Relaxed structures from a DFT study of an O vacancy near the interface of SiO2 on relaxed Si0.25Ge0.75(001)

They can include metastable forms and reference structures, such as a clean host or a free molecule. Learned potentials proposed many of the starting structures, and made any amorphous part.

A periodic cell (Ge70H4O71Si66, charge -2), relaxed in r2SCAN:
211
Lattice="11.2212 0 0 0 11.2212 0 0.0683 0.5976 30.4881" pbc="T T T"
O 10.624 5.548 0.097
O 3.569 11.134 0.405
Ge 6.689 1.162 0.517
O 5.366 9.294 0.452
Ge 1.728 7.437 0.55
Si 6.717 6.406 0.712
Si 0.736 1.163 0.776
Si 4.858 4.855 0.758
Si 9.675 4.467 0.867
Si 10.317 10.598 0.923
Si 5.907 8.372 1.712
Si 2.692 0.348 1.761
Ge 5.669 2.932 1.919
Ge 2.953 5.805 1.894
Ge 8.401 0.214 2.034
Ge 11.074 2.943 2.044
Ge 0.131 8.69 1.971
Ge 8.336 5.729 2.297
Ge 4.123 1.599 3.269
Ge 1.456 4.368 3.286
Ge 4.327 7.277 3.294
Ge 7.07 9.833 3.297
Ge 9.868 7.281 3.392
Ge 1.606 10.032 3.352
Ge 9.707 1.633 3.556
Ge 7.012 4.194 3.579
Ge 5.581 0.1 4.636
Ge 0.028 0.142 4.74
Si 2.821 2.997 4.738
Ge 0.041 5.775 4.729
Ge 5.576 5.749 4.778
Si 2.929 8.621 4.758
Si 8.475 8.609 4.81
Si 8.431 2.971 5.007
Ge 1.432 1.595 6.132
Si 4.174 4.358 6.149
Ge 1.475 7.212 6.104
Ge 7.065 7.169 6.142
Si 4.253 9.984 6.147
Ge 6.984 1.491 6.17
Si 9.874 4.401 6.2
Si 9.852 9.974 6.154
Ge 2.856 0.16 7.537
Ge 5.582 2.963 7.545
Ge 2.824 5.768 7.541
Ge 0.026 8.586 7.546
Ge 5.642 8.599 7.528
Ge 0.028 2.991 7.56
Ge 8.468 5.776 7.58
Ge 8.459 11.347 7.553
Ge 4.197 1.587 9.014
Ge 9.832 1.576 8.977
Ge 7.051 4.336 8.976
Ge 1.442 4.367 8.997
Ge 4.224 7.196 8.961
Ge 9.828 7.208 9.015
Ge 1.457 9.97 8.988
Ge 7.056 9.96 8.991
Si 2.841 3.003 10.402
Si 8.466 2.973 10.376
Ge 11.214 5.747 10.4
Ge 5.609 5.75 10.37
Si 2.857 8.584 10.385
Si 8.428 8.598 10.398
Ge 0.024 11.376 10.4
Ge 5.635 11.385 10.399
Si 9.809 9.967 11.741
Ge 1.454 1.613 11.791
Ge 7.075 1.611 11.791
Si 9.812 4.34 11.769
Si 4.214 4.368 11.773
Ge 1.449 7.164 11.76
Ge 7.025 7.183 11.764
Si 4.229 9.969 11.75
Ge 8.419 5.728 13.145
Ge 11.176 8.548 13.098
Ge 2.905 11.402 13.14
Ge 11.235 3.017 13.213
Ge 5.652 3.061 13.178
Ge 2.824 5.721 13.204
Ge 5.583 8.579 13.185
Ge 8.484 11.38 13.179
Ge 1.384 9.977 14.419
Ge 4.335 1.61 14.596
Ge 9.834 1.616 14.643
Ge 9.832 7.091 14.567
Ge 4.13 7.199 14.637
Ge 7.085 9.932 14.575
Ge 1.448 4.346 14.732
Ge 6.993 4.471 14.705
Si 8.515 8.545 15.927
Si 2.646 8.605 15.914
Si 8.41 3.022 15.998
Ge 0.078 11.362 15.965
Ge 5.764 11.37 16.011
Si 2.889 2.888 16.062
Ge 11.241 5.824 16.147
Ge 5.552 5.931 16.146
Ge 3.764 10.375 17.029
Si 2.039 0.873 17.137
Si 10.311 9.521 17.117
Si 0.826 7.849 17.257
Si 7.219 1.545 17.357
Si 4.264 4.314 17.404
Si 7.046 7.419 17.406
Ge 9.889 4.215 17.493
H 10.887 3.175 18.031
O 8.423 0.928 18.343
O 7.735 6.326 18.394
O 6.475 8.585 18.445
Si 5.559 2.681 18.535
O 3.299 5.094 18.545
H 3.947 10.021 18.504
O 9.891 9.943 18.669
O 1.866 0.823 18.808
O 1.037 7.723 18.916
O 4.373 1.631 18.999
Si 8.877 5.539 19.215
Si 9.012 11.083 19.402
Si 2.938 1.604 19.735
O 0.88 5.236 19.688
Si 2.372 4.639 19.79
O 9.942 6.642 19.783
O 2.277 3.055 19.903
O 6.256 3.165 19.929
Si 6.641 9.162 19.944
Si 0.323 6.733 19.975
O 7.716 10.361 20.08
O 9.976 0.608 20.502
O 8.142 4.887 20.521
O 5.199 9.688 20.507
Si 6.72 4.271 20.985
O 7.103 7.97 20.967
O 5.543 5.38 21.069
O 3.208 1.002 21.202
O 2.943 5.148 21.207
O 3.987 7.501 21.367
O 0.661 7.208 21.485
Si 4.208 5.949 21.763
Si 4.438 8.999 21.769
Si 10.581 11.488 21.972
O 3.149 9.839 22.243
O 10.072 9.984 22.235
O 0.972 11.468 22.21
O 6.922 3.52 22.394
Si 2.581 11.358 22.399
Si 6.931 7.954 22.577
O 5.584 8.816 22.934
O 9.951 1.29 23.051
O 6.825 6.449 23.143
Si 0.505 6.918 23.061
O 10.968 5.511 23.318
O 8.205 8.55 23.304
O 4.198 5.747 23.372
Si 9.668 9.125 23.523
O 3.118 0.665 23.837
O 1.927 6.939 23.81
O 10.811 8.035 23.774
Si 6.602 3.065 23.901
O 5.232 2.225 23.99
Si 9.38 1.977 24.396
O 7.769 2.058 24.378
O 9.954 3.465 24.484
Si 3.19 6.26 24.537
Si 10.143 5.043 24.63
Si 7.139 5.918 24.646
O 6.537 4.418 24.808
O 8.741 5.825 24.785
O 9.497 10.019 24.828
Si 4.146 1.405 24.859
O 3.922 7.376 25.444
O 2.755 5.011 25.453
O 9.828 1.171 25.723
O 3.279 2.463 25.704
O 6.519 6.998 25.692
O 4.893 11.627 25.91
O 11.002 5.365 25.952
O 0.579 10.61 25.977
Si 10.188 10.841 25.997
Si 5.188 7.606 26.43
Si 3.24 3.867 26.486
O 5.235 9.181 26.812
O 4.677 4.232 27.105
O 2.939 10.536 27.164
Si 4.558 10.623 27.16
Si 1.431 11.04 27.298
O 1.176 1.408 27.413
O 9.629 10.295 27.408
Si 10.755 5.22 27.54
O 2.246 3.743 27.737
O 5.017 6.755 27.793
O 9.248 5.701 27.897
O 10.932 3.655 27.972
Si 5.27 5.211 28.244
Si 1.056 2.784 28.251
O 6.839 4.823 28.299
O 0.594 6.213 28.261
O 0.773 10.304 28.581
O 5.022 11.154 28.629
Si 10.428 9.877 28.76
Si 8.111 5.495 29.032
O 10.398 8.292 29.042
Si 0.232 7.142 29.563
O 4.564 5.008 29.675
O 7.582 6.885 29.708
H 7.415 2.33 29.75
O 1.193 2.414 29.792
O 9.77 10.743 29.932
O 8.723 4.502 30.173
Si 5.104 11.34 30.282
H 2.79 9.044 30.459

A periodic cell (Ge70H4O71Si66, charge -1, net moment 1 μB), relaxed in r2SCAN:
211
Lattice="11.2212 0 0 0 11.2212 0 0.0683 0.5976 30.4881" pbc="T T T"
O 10.629 5.554 0.109
O 3.575 11.137 0.419
Ge 6.696 1.166 0.51
Ge 1.73 7.442 0.539
O 5.371 9.299 0.454
Si 6.715 6.404 0.728
Si 0.741 1.17 0.781
Si 4.851 4.85 0.754
Si 9.676 4.472 0.87
Si 10.319 10.597 0.91
Si 5.905 8.381 1.715
Si 2.701 0.352 1.773
Ge 5.679 2.934 1.923
Ge 2.951 5.811 1.892
Ge 8.408 0.216 2.029
Ge 11.075 2.949 2.048
Ge 0.138 8.692 1.969
Ge 8.344 5.734 2.307
Ge 4.136 1.604 3.278
Ge 1.461 4.372 3.286
Ge 4.325 7.28 3.297
Ge 7.079 9.839 3.297
Ge 9.876 7.287 3.394
Ge 1.61 10.03 3.356
Ge 9.711 1.633 3.554
Ge 7.02 4.199 3.584
Ge 5.585 0.098 4.643
Ge 0.036 0.147 4.744
Si 2.829 3.004 4.741
Ge 0.043 5.777 4.732
Ge 5.582 5.754 4.781
Si 2.933 8.622 4.763
Si 8.485 8.614 4.81
Si 8.437 2.971 5.008
Ge 1.441 1.6 6.132
Ge 1.48 7.21 6.108
Ge 7.073 7.174 6.14
Ge 6.99 1.493 6.172
Si 4.181 4.364 6.154
Si 9.877 4.403 6.202
Si 4.255 9.985 6.151
Si 9.861 9.979 6.158
Ge 2.86 0.162 7.537
Ge 5.589 2.965 7.545
Ge 0.034 8.589 7.545
Ge 5.647 8.601 7.532
Ge 0.036 2.993 7.561
Ge 2.828 5.77 7.553
Ge 8.472 5.778 7.578
Ge 8.462 11.348 7.563
Ge 4.205 1.587 9.01
Ge 9.841 1.581 8.98
Ge 7.056 4.339 8.975
Ge 1.444 4.366 9.003
Ge 4.23 7.201 8.965
Ge 9.837 7.209 9.01
Ge 1.462 9.973 8.986
Ge 7.059 9.959 8.996
Si 2.846 3.001 10.4
Si 8.471 2.975 10.377
Ge 11.217 5.746 10.401
Ge 5.614 5.755 10.369
Si 2.861 8.588 10.385
Si 8.436 8.597 10.396
Ge 0.027 11.377 10.4
Ge 5.639 11.384 10.4
Si 9.811 9.97 11.74
Ge 1.461 1.614 11.792
Ge 7.084 1.608 11.787
Si 9.82 4.335 11.775
Si 4.216 4.373 11.768
Ge 1.453 7.163 11.756
Ge 7.03 7.184 11.766
Si 4.237 9.969 11.753
Ge 8.422 5.728 13.146
Ge 11.183 8.551 13.089
Ge 2.905 11.394 13.15
Ge 11.242 3.014 13.216
Ge 5.656 3.059 13.164
Ge 2.825 5.721 13.203
Ge 5.587 8.578 13.185
Ge 8.487 11.378 13.181
Ge 1.387 9.969 14.423
Ge 4.339 1.614 14.585
Ge 9.841 1.611 14.641
Ge 9.836 7.096 14.555
Ge 4.135 7.196 14.634
Ge 7.086 9.93 14.573
Ge 1.449 4.347 14.732
Ge 6.995 4.465 14.69
Si 8.512 8.541 15.926
Si 2.656 8.603 15.918
Si 8.421 3.023 15.995
Ge 0.082 11.357 15.965
Ge 5.758 11.369 16.001
Si 2.887 2.881 16.059
Ge 11.241 5.826 16.141
Ge 5.557 5.927 16.142
Ge 3.768 10.375 17.032
Si 2.042 0.867 17.138
Si 10.308 9.52 17.119
Si 7.213 1.55 17.348
Si 0.832 7.847 17.26
Si 4.265 4.31 17.403
Si 7.05 7.408 17.409
Ge 9.892 4.222 17.494
H 10.904 3.181 18
O 8.405 0.904 18.319
O 7.737 6.312 18.39
O 6.47 8.573 18.437
Si 5.558 2.679 18.55
O 3.297 5.086 18.533
H 3.962 10.022 18.504
O 9.886 9.94 18.665
O 1.868 0.814 18.804
O 1.036 7.722 18.913
O 4.37 1.631 19.001
Si 8.878 5.537 19.225
Si 8.999 11.076 19.399
Si 2.933 1.6 19.739
O 0.88 5.238 19.673
Si 2.369 4.636 19.784
O 9.944 6.644 19.778
O 2.269 3.052 19.884
O 6.266 3.163 19.931
Si 6.63 9.151 19.942
Si 0.325 6.731 19.978
O 7.702 10.354 20.068
O 9.96 0.61 20.492
O 8.144 4.884 20.526
O 5.186 9.676 20.495
Si 6.72 4.271 20.995
O 7.096 7.963 20.964
O 5.54 5.377 21.065
O 3.201 1.004 21.204
O 2.944 5.14 21.197
O 3.979 7.495 21.367
O 0.665 7.201 21.485
Si 4.205 5.945 21.764
Si 4.427 8.995 21.767
Si 10.57 11.49 21.965
O 3.139 9.839 22.236
O 10.062 9.984 22.221
O 0.962 11.47 22.199
O 6.917 3.519 22.4
Si 2.571 11.357 22.4
Si 6.925 7.953 22.576
O 5.578 8.819 22.926
O 9.937 1.29 23.042
O 6.816 6.449 23.145
Si 0.505 6.918 23.065
O 10.967 5.513 23.323
O 8.201 8.549 23.298
O 4.191 5.738 23.371
Si 9.663 9.127 23.515
O 3.11 0.663 23.837
O 1.926 6.94 23.811
O 10.811 8.042 23.765
Si 6.596 3.064 23.909
O 5.222 2.229 23.994
Si 9.371 1.976 24.392
O 7.761 2.054 24.382
O 9.942 3.466 24.473
Si 3.188 6.258 24.538
Si 10.137 5.041 24.631
Si 7.136 5.92 24.649
O 6.534 4.42 24.813
O 8.738 5.83 24.785
O 9.497 10.024 24.817
Si 4.136 1.404 24.859
O 3.924 7.376 25.441
O 2.753 5.012 25.457
O 9.829 1.173 25.718
O 3.267 2.459 25.708
O 6.519 7 25.696
O 4.885 11.626 25.91
O 10.993 5.352 25.959
O 0.578 10.611 25.978
Si 10.187 10.842 25.989
Si 5.186 7.607 26.431
Si 3.233 3.864 26.487
O 5.229 9.181 26.821
O 4.672 4.224 27.109
O 2.936 10.54 27.178
Si 4.553 10.625 27.161
Si 1.425 11.04 27.301
O 1.163 1.406 27.425
O 9.625 10.292 27.4
Si 10.748 5.218 27.546
O 2.239 3.744 27.739
O 5.012 6.752 27.793
O 9.243 5.707 27.91
O 10.926 3.658 27.997
Si 5.264 5.208 28.241
Si 1.053 2.784 28.258
O 6.833 4.823 28.31
O 0.587 6.217 28.264
O 0.767 10.297 28.582
O 5.022 11.159 28.633
Si 10.42 9.876 28.751
Si 8.104 5.498 29.039
O 10.386 8.294 29.054
Si 0.224 7.144 29.561
H 7.423 2.339 29.747
O 4.558 5.008 29.675
O 7.57 6.885 29.725
O 1.202 2.412 29.801
O 9.765 10.748 29.925
O 8.717 4.508 30.185
Si 5.104 11.343 30.279
H 2.794 9.052 30.461

A periodic cell (Ge70H4O71Si66, charge +1, net moment 1 μB), relaxed in r2SCAN:
211
Lattice="11.2212 0 0 0 11.2212 0 0.0683 0.5976 30.4881" pbc="T T T"
O 10.639 5.561 0.127
O 3.583 11.138 0.425
Ge 6.704 1.164 0.484
Ge 1.728 7.444 0.502
O 5.378 9.3 0.452
Si 4.833 4.833 0.726
Si 6.718 6.393 0.738
Si 0.743 1.175 0.775
Si 9.677 4.475 0.861
Si 10.308 10.581 0.87
Si 5.901 8.387 1.714
Si 2.714 0.353 1.774
Ge 5.687 2.926 1.921
Ge 2.938 5.817 1.885
Ge 8.406 0.211 2.024
Ge 11.075 2.953 2.048
Ge 0.143 8.683 1.962
Ge 8.355 5.73 2.314
Ge 4.145 1.605 3.279
Ge 1.463 4.371 3.279
Ge 4.317 7.277 3.29
Ge 7.086 9.838 3.295
Ge 1.616 10.023 3.347
Ge 9.881 7.287 3.389
Ge 9.711 1.626 3.541
Ge 7.026 4.195 3.578
Ge 5.588 0.094 4.654
Si 2.837 3.007 4.745
Ge 0.045 5.774 4.74
Ge 0.05 0.147 4.757
Ge 5.588 5.76 4.792
Si 2.936 8.617 4.773
Si 8.492 8.616 4.816
Si 8.439 2.962 5.014
Ge 1.451 1.606 6.132
Ge 1.482 7.205 6.11
Ge 7.081 7.178 6.14
Ge 6.991 1.488 6.174
Si 4.187 4.367 6.157
Si 9.875 4.401 6.197
Si 4.255 9.984 6.151
Si 9.867 9.982 6.162
Ge 2.863 0.165 7.551
Ge 0.041 2.994 7.576
Ge 5.593 2.965 7.559
Ge 2.833 5.77 7.571
Ge 8.474 5.779 7.591
Ge 0.039 8.59 7.56
Ge 5.651 8.602 7.551
Ge 8.466 11.345 7.581
Ge 4.211 1.585 9.017
Ge 9.844 1.583 8.984
Ge 7.059 4.34 8.979
Ge 1.448 4.366 9.01
Ge 4.232 7.203 8.972
Ge 9.842 7.207 9.012
Ge 1.464 9.976 8.99
Ge 7.063 9.96 9.007
Si 2.849 2.999 10.418
Si 8.474 2.975 10.394
Ge 11.224 5.748 10.421
Ge 5.618 5.759 10.389
Si 2.863 8.59 10.402
Si 8.443 8.595 10.414
Ge 0.031 11.38 10.418
Ge 5.646 11.384 10.422
Si 9.815 9.972 11.748
Ge 1.464 1.614 11.805
Ge 7.088 1.609 11.799
Si 9.825 4.334 11.787
Si 4.218 4.375 11.777
Ge 1.459 7.164 11.766
Ge 7.035 7.186 11.779
Si 4.241 9.967 11.764
Ge 11.187 8.552 13.105
Ge 11.245 3.012 13.238
Ge 5.66 3.061 13.18
Ge 2.828 5.721 13.222
Ge 8.425 5.726 13.165
Ge 5.59 8.577 13.205
Ge 2.908 11.392 13.17
Ge 8.492 11.377 13.201
Ge 1.393 9.966 14.435
Ge 4.34 1.615 14.595
Ge 9.84 7.095 14.563
Ge 4.139 7.193 14.648
Ge 7.09 9.93 14.585
Ge 9.846 1.607 14.659
Ge 1.452 4.347 14.748
Ge 7 4.463 14.705
Si 8.511 8.537 15.935
Si 2.665 8.604 15.933
Si 8.431 3.025 16.015
Ge 0.086 11.35 15.977
Ge 5.758 11.371 16.011
Si 2.891 2.879 16.071
Ge 11.239 5.822 16.155
Ge 5.559 5.923 16.158
Ge 3.774 10.376 17.047
Si 2.046 0.865 17.15
Si 10.306 9.515 17.132
Si 0.837 7.844 17.273
Si 7.214 1.55 17.36
Si 4.267 4.309 17.421
Si 7.053 7.403 17.422
Ge 9.901 4.219 17.52
H 10.922 3.175 17.994
O 8.407 0.887 18.304
O 7.744 6.297 18.38
O 6.468 8.568 18.434
O 3.291 5.089 18.531
H 3.978 10.021 18.514
Si 5.558 2.674 18.573
O 9.88 9.933 18.668
O 1.869 0.804 18.806
O 1.04 7.723 18.916
O 4.365 1.627 19.003
Si 8.879 5.541 19.245
Si 8.992 11.07 19.406
Si 2.927 1.599 19.749
O 0.877 5.242 19.666
Si 2.364 4.635 19.788
O 9.945 6.653 19.772
O 2.259 3.05 19.859
O 6.28 3.157 19.94
Si 6.621 9.145 19.946
Si 0.327 6.734 19.988
O 7.689 10.354 20.06
O 9.954 0.612 20.484
O 8.142 4.887 20.536
O 5.173 9.664 20.487
Si 6.72 4.269 21.012
O 7.092 7.955 20.959
O 5.534 5.367 21.066
O 3.195 1.009 21.211
O 2.942 5.127 21.199
O 3.97 7.485 21.364
O 0.668 7.203 21.488
Si 4.2 5.938 21.769
Si 4.416 8.986 21.765
Si 10.562 11.486 21.962
O 3.129 9.834 22.227
O 10.052 9.978 22.203
O 0.954 11.467 22.193
O 6.92 3.516 22.412
Si 2.56 11.351 22.401
Si 6.918 7.947 22.575
O 5.57 8.812 22.92
O 9.924 1.283 23.037
O 6.809 6.443 23.143
Si 0.503 6.923 23.071
O 10.967 5.515 23.323
O 8.195 8.543 23.293
O 4.185 5.733 23.375
Si 9.656 9.126 23.501
O 3.1 0.653 23.838
O 1.923 6.946 23.817
O 10.806 8.046 23.763
Si 6.592 3.059 23.92
O 5.214 2.23 23.998
O 7.754 2.047 24.396
Si 9.365 1.972 24.387
O 9.934 3.462 24.461
Si 3.182 6.26 24.54
Si 10.13 5.036 24.621
Si 7.134 5.915 24.647
O 6.532 4.417 24.821
O 8.736 5.829 24.788
O 9.492 10.033 24.798
Si 4.125 1.401 24.853
O 3.922 7.374 25.445
O 2.742 5.016 25.465
O 9.84 1.175 25.715
O 3.25 2.453 25.704
O 6.52 6.995 25.7
O 4.87 11.625 25.912
O 10.984 5.334 25.959
O 0.576 10.596 25.979
Si 10.186 10.841 25.97
Si 5.187 7.606 26.426
Si 3.222 3.857 26.477
O 5.231 9.178 26.831
O 4.665 4.211 27.102
O 2.933 10.528 27.203
Si 4.549 10.62 27.153
Si 1.421 11.027 27.299
O 1.156 1.392 27.434
O 9.614 10.281 27.379
Si 10.741 5.204 27.539
O 2.235 3.736 27.741
O 5.015 6.749 27.794
O 9.243 5.708 27.925
O 10.919 3.652 28.018
Si 1.049 2.775 28.25
Si 5.256 5.202 28.218
O 6.824 4.81 28.323
O 0.58 6.207 28.263
O 0.754 10.287 28.586
O 5.025 11.162 28.63
Si 10.406 9.867 28.723
Si 8.094 5.493 29.035
O 10.369 8.291 29.063
Si 0.207 7.138 29.543
H 7.442 2.348 29.735
O 4.547 5 29.661
O 7.554 6.876 29.74
O 1.201 2.397 29.801
O 9.745 10.739 29.904
O 8.709 4.513 30.195
Si 5.103 11.338 30.262
H 2.805 9.06 30.464

A periodic cell (Ge70H4O71Si66, charge +2), relaxed in r2SCAN:
211
Lattice="11.2212 0 0 0 11.2212 0 0.0683 0.5976 30.4881" pbc="T T T"
O 10.652 5.563 0.129
O 3.586 11.137 0.42
Ge 6.704 1.161 0.471
Ge 1.73 7.447 0.482
O 5.377 9.3 0.45
Si 4.833 4.832 0.714
Si 6.724 6.39 0.726
Si 0.744 1.179 0.765
Si 9.684 4.476 0.846
Si 10.308 10.583 0.859
Si 5.904 8.386 1.705
Si 2.716 0.352 1.764
Ge 5.69 2.924 1.914
Ge 2.935 5.818 1.874
Ge 8.405 0.212 2.016
Ge 11.075 2.954 2.043
Ge 0.144 8.681 1.952
Ge 8.36 5.729 2.305
Ge 4.146 1.607 3.269
Ge 1.464 4.371 3.265
Ge 4.314 7.275 3.276
Ge 7.092 9.837 3.285
Ge 1.617 10.019 3.333
Ge 9.883 7.286 3.375
Ge 9.709 1.627 3.529
Ge 7.03 4.194 3.564
Ge 5.59 0.093 4.651
Si 2.838 3.007 4.741
Ge 0.047 5.773 4.737
Ge 0.054 0.145 4.751
Ge 5.589 5.764 4.787
Si 2.936 8.614 4.771
Si 8.493 8.615 4.814
Si 8.438 2.96 5.014
Ge 1.452 1.605 6.123
Si 4.19 4.367 6.145
Ge 1.482 7.203 6.101
Ge 7.082 7.177 6.133
Si 4.256 9.982 6.142
Ge 6.99 1.486 6.167
Si 9.876 4.4 6.188
Si 9.87 9.981 6.151
Ge 2.864 0.163 7.553
Ge 0.042 2.991 7.579
Ge 5.591 2.964 7.564
Ge 2.836 5.769 7.575
Ge 8.473 5.777 7.593
Ge 0.041 8.589 7.564
Ge 5.65 8.601 7.555
Ge 8.468 11.342 7.584
Ge 4.211 1.583 9.014
Ge 9.844 1.582 8.979
Ge 7.058 4.339 8.975
Ge 1.45 4.363 9.005
Ge 4.233 7.201 8.969
Ge 9.843 7.205 9.007
Ge 1.466 9.974 8.985
Ge 7.063 9.958 9.003
Si 2.848 2.996 10.428
Si 8.473 2.972 10.403
Ge 11.227 5.747 10.429
Ge 5.618 5.758 10.4
Si 2.862 8.588 10.41
Si 8.443 8.592 10.422
Ge 0.032 11.38 10.425
Ge 5.647 11.382 10.432
Si 9.817 9.971 11.748
Ge 1.462 1.611 11.809
Ge 7.088 1.607 11.803
Si 9.827 4.332 11.789
Si 4.218 4.372 11.78
Ge 1.461 7.161 11.768
Ge 7.036 7.185 11.783
Si 4.241 9.964 11.766
Ge 11.188 8.55 13.117
Ge 5.661 3.059 13.195
Ge 2.828 5.718 13.236
Ge 8.426 5.724 13.177
Ge 5.589 8.575 13.218
Ge 2.909 11.39 13.181
Ge 8.494 11.375 13.212
Ge 11.244 3.011 13.251
Ge 1.396 9.963 14.442
Ge 4.34 1.61 14.603
Ge 9.841 7.092 14.571
Ge 7.092 9.927 14.591
Ge 9.848 1.603 14.669
Ge 7.003 4.462 14.715
Ge 4.138 7.191 14.656
Ge 1.451 4.345 14.758
Si 8.512 8.534 15.944
Si 2.666 8.603 15.944
Si 8.435 3.026 16.027
Ge 0.089 11.345 15.988
Ge 5.759 11.368 16.021
Si 2.893 2.875 16.081
Ge 11.236 5.819 16.17
Ge 5.559 5.921 16.17
Si 10.305 9.511 17.143
Ge 3.777 10.372 17.059
Si 2.05 0.861 17.161
Si 0.838 7.843 17.282
Si 7.217 1.547 17.368
Si 4.265 4.308 17.432
Si 7.052 7.403 17.433
Ge 9.903 4.215 17.539
H 10.928 3.168 17.997
O 8.414 0.882 18.298
O 7.747 6.29 18.377
O 6.469 8.57 18.436
O 3.286 5.093 18.528
H 3.987 10.015 18.523
Si 5.559 2.671 18.585
O 9.877 9.928 18.674
O 1.871 0.8 18.812
O 1.043 7.725 18.92
O 4.364 1.627 19.007
Si 8.879 5.546 19.258
Si 8.991 11.07 19.413
O 0.875 5.245 19.662
Si 2.926 1.599 19.758
O 2.257 3.051 19.846
Si 2.36 4.637 19.789
O 9.947 6.661 19.769
O 6.293 3.156 19.939
Si 0.328 6.737 19.994
Si 6.617 9.147 19.953
O 7.682 10.359 20.057
O 9.954 0.613 20.484
O 8.143 4.892 20.545
O 5.167 9.664 20.485
Si 6.721 4.269 21.021
O 7.091 7.957 20.96
O 5.53 5.361 21.061
O 3.191 1.013 21.218
O 2.941 5.124 21.198
O 3.969 7.483 21.358
O 0.672 7.206 21.491
Si 4.199 5.937 21.768
Si 4.41 8.984 21.765
Si 10.558 11.483 21.964
O 3.122 9.832 22.221
O 10.046 9.973 22.195
O 0.949 11.465 22.193
O 6.919 3.511 22.416
Si 2.555 11.347 22.404
Si 6.914 7.946 22.578
O 5.565 8.81 22.918
O 9.915 1.277 23.037
O 6.805 6.44 23.141
Si 0.502 6.923 23.073
O 10.965 5.515 23.316
O 8.19 8.543 23.296
O 4.184 5.732 23.373
Si 9.652 9.125 23.498
O 3.096 0.646 23.84
O 1.922 6.946 23.82
O 10.803 8.046 23.763
Si 6.588 3.055 23.925
O 5.207 2.231 23.999
O 7.749 2.043 24.402
Si 9.36 1.969 24.387
O 9.929 3.46 24.452
Si 3.182 6.257 24.539
Si 10.127 5.032 24.611
Si 7.133 5.913 24.645
O 6.529 4.416 24.823
O 8.735 5.828 24.784
O 9.493 10.037 24.792
Si 4.122 1.397 24.852
O 3.921 7.37 25.447
O 2.744 5.011 25.461
O 9.842 1.178 25.715
O 3.244 2.442 25.709
O 6.521 6.992 25.7
O 10.985 5.327 25.949
O 4.87 11.618 25.907
O 0.575 10.594 25.982
Si 10.185 10.843 25.965
Si 5.188 7.602 26.423
Si 3.22 3.851 26.471
O 5.23 9.172 26.834
O 4.664 4.201 27.1
Si 4.548 10.614 27.145
O 2.933 10.527 27.212
Si 1.42 11.024 27.299
O 1.152 1.388 27.441
O 9.61 10.28 27.374
Si 10.742 5.202 27.527
O 2.234 3.737 27.739
O 5.016 6.744 27.794
O 9.245 5.71 27.918
O 10.917 3.654 28.02
Si 1.048 2.777 28.243
Si 5.256 5.196 28.208
O 6.823 4.803 28.323
O 0.578 6.208 28.254
O 0.751 10.282 28.588
O 5.029 11.16 28.625
Si 10.401 9.866 28.714
Si 8.095 5.491 29.021
O 10.362 8.291 29.068
Si 0.204 7.139 29.528
H 7.452 2.353 29.733
O 4.548 4.994 29.657
O 7.558 6.873 29.734
O 1.204 2.406 29.8
O 9.74 10.736 29.901
O 8.713 4.515 30.188
Si 5.102 11.334 30.249
H 2.814 9.065 30.464
